Formula  Space group  System  Theory  Remark  Result
Mn₃O(PO₄)₃(0 0 1)  P2₁/m, no. 11  top layer half a plane of O, then O, 2 O, Mn, P, P, Mn, 2 O, O, 2 O, O, P, MnO₂, OP, 3 O, O, 2 Mn, O, 3 O, OP, MnO₂, P, O, 2 O, O, 2 O, Mn, P, P, Mn, 2 O, O, 2 O and O and, on the other side, top layer half a plane of O, then O, P, MnO₂, OP, 3 O, O, 2 Mn, O, 3 O, OP, MnO₂, P, O, 2 O, O, 2 O, Mn, P, P, Mn, 2 O, O, 2 O, O, P, MnO₂, OP, 3 O, O, 2 Mn, O, 3 O, OP, MnO₂, P, O, 2 O and O  r²SCAN  -  avg. surface energy γs 0.69 J/m2; mean tensile surface stress τ (in-plane average) 1.2 N/m
diamond-cubic Ge  Fd-3m  C on Ge's site next to P on Ge's site  HSE06  -  trap level Et − Ev (+/0) 0.41 eV; trap depth Ec − Et (+/0) 0.34 eV; trap level Et − Ev (0/-) 0.56 eV; trap depth Ec − Et (0/-) 0.19 eV
RuGa₂(1 1 1)  Fddd, no. 70  top layer Ga, then Ga and Ru  r²SCAN  -  outward relaxation of surface Ga atoms relative to the slab center -0.19 Å
c-In₂O₃  -  nearest-neighbor C_O–Zr_In pair  r²SCAN  -  metastable trap level Et − Ev (4+/3+) 1.07 eV; metastable trap level Et − Ev (+/0) 1.54 eV
BiCr₃(BO₃)₄(01-12)  R32, no. 155  top layer O, then CrBO (out of BiCrB₂O₂), O and O, from the bulk band edges  HSE06  -  ionization potential (IP) 6.9 eV
BaMgIn₁₁(0 1 0)  C2/m, no. 12  top layer 2 In, then 2 In and 2 In and, on the other side, top layer BaMgIn, then 2 In  r²SCAN  -  avg. surface energy γs 0.48 J/m2; mean tensile surface stress τ (in-plane average) 1.0 N/m
HgZnS2  P-4m2  Li on Zn's site  r2SCAN with HSE06 band edges  further charges may be stable  trap level Et − Ev (+/-) 0.07 eV; trap depth Ec − Et (+/-) 1.46 eV
Rb₂GeS₃  C2/m, no. 12  P_S defect, site 4g at 0 0.26 0  r2SCAN+rVV10 with HSE06 band edges  -  unpaired-spin count for q = +1 0.00; unpaired-spin count for q = 0 1; unpaired-spin count for q = -1 0.00
příbramite (CuSbSe₂)  Pnma, no. 62  Te_Sb defect  DD-RSH-CAM  further charges may be stable  trap level Et − Ev (+/-) 0.65 eV; trap depth Ec − Et (+/-) 0.66 eV
Y3Ge7  Cmmm  (010) surface, ending in half a plane of Ge over YGe  r²SCAN  -  E_vac − EF 4.7 eV
Fe2CoGe  F-43m  neutral Fe vacancy, site 4a at 0 0 0, Fe-rich  r²SCAN  -  unrelaxed defect formation energy 0.37 eV; change in total magnetization -0.8 Bohr magnetons
Na₄CoO₄(1 0 -1)  P-1, no. 2  top layer Na, then NaO  r2SCAN+U  -  E_surf 0.6 J/m2
double perovskite Ba₂ZnMoO₆(1 0 0)  -  top layer half a plane of Ba, then O  r²SCAN  -  E_surf 1.0 J/m2
Ca₂HfO₄(1 1 0)  Pbam, no. 55  top layer Ca, then O, from the bulk band edges  HSE06  -  ionization potential (IP) 5.1 eV
SrS₂  I4/mcm, no. 140  Br_S defect  r2SCAN with HSE06 band edges  -  trap level Et − Ev (+/0) 0.64 eV; trap depth Ec − Et (+/0) 1.71 eV; trap level Et − Ev (0/-) 1.00 eV; trap depth Ec − Et (0/-) 1.35 eV
Na₂CoGeO₄(0 1 1)  Pc, no. 7  top layer half a plane of Na, then O, from the bulk band edges  r2SCAN+U  -  ionization potential (IP) 5.4 eV